DFT results

| Crystal | System | Functional | Remark | Desorption energy E_des of the volatile product [eV] |
|---|---|---|---|---|
| α-quartz SiO2(0001) with a silanol number of 9.7 OH/nm² (all geminal) | etch step (*O)SiF3 + NH3(g) → *OH + SiF3(NH2)(g) (NH3 breaking the last Si-O back bond; once the site has reacted with 1 HF), in-plane cell area of 1.44 nm² | r2SCAN+rVV10 | not checked against measurements; a better way to the gas may need less | 0.85 |